Calculated properties

TlAuTe3 (space group P21/m) was studied in r²SCAN+rVV10, where its calculated energy gap equals 0.3 eV.

ordered Mg$_{0.6}$Hg$_{0.4}$Se (space group No. 119) was studied in DFT-r2SCAN, where its calculated energy gap equals 1.0 eV.

TiGeTe$_6$ (space group No. 12) was studied in HSE06 with spin-orbit coupling, where its calculated energy gap equals 0.5 eV.

Within B3LYP, ordered Sn$_{0.0625}$Si$_{0.9375}$S$_2$ (space group No. 82) is found to have a calculated energy gap of 4.1 eV.

matlockite-type barium fluoroiodide (space group No. 129) was studied in DFT-HSE06, where its calculated energy gap equals 5.0 eV.

Within rev-vdW-DF2, Sb(NS$_2$)$_8$(AsF$_6$)$_7$F$_6$ (space group No. 12) is found to have a calculated energy gap of 2.4 eV.

Within HSE06+D3, wurtzite aluminum antimonide (space group No. 186) is found to have a calculated energy gap of 1.6 eV. When AlSb (phase not stated) is measured, the band gap is 1.6 eV (indirect, approximate absorption edge, optical absorption).

Within DD-r²SCANH with spin-orbit coupling, CuAlTeS (space group Cc) is found to have a calculated energy gap of 2.6 eV.

Within DFT-HSE06, tetragonal scheelite bismuth vanadate is found to have a calculated energy gap of 3.2 eV.

Within DFT-HSE06, CdSiAsP (space group I212121) is found to have a calculated energy gap of 1.9 eV.

Within DFT-HSE06, Ra$_4$SrAu$_2$O$_8$ (radium strontium gold oxide) (space group No. 139) is found to have a calculated energy gap of 2.5 eV.

baddeleyite-type hafnium oxide was studied in DFT-HSE06, where its calculated energy gap equals 5.7 eV. Measurements on it find a band gap of 6.0 eV (monoclinic, approximate).